DFT results

| crystal | space group | system | method | remark | result |
|---|---|---|---|---|---|
| zinc-blende cadmium telluride | F-43m | As-vacancy pair (As_Te–V_Cd) | HSE06 | As_Te–v_Cd(+3) can rearrange into a lower defect; As_Te–v_Cd can rearrange into a lower defect; shallow levels aren't counted | upper limit of the stable charge-state range 3 e |
| ScCrN2 | R-3m | (11-26) surface, ending in N over ScCr | r²SCAN | - | surface formation energy 2.7 J m-2 |
| alpha-quartz germanium dioxide | - | vacancy-vacancy pair (V_O–V_O) | HSE06 | v_O–v_O(+2) may not be converged | binding energy Eb (> 0 is attractive) for V_O^0 + V_O^2+ ⇌ (V_O-V_O)^2+ 0.56 eV |
| trigonal Ga2Rh3Sc | P-3m1 | (10-10) surface plane, top layer RhGa, then ScRh | r²SCAN | - | surface formation energy 1.9 J m-2 |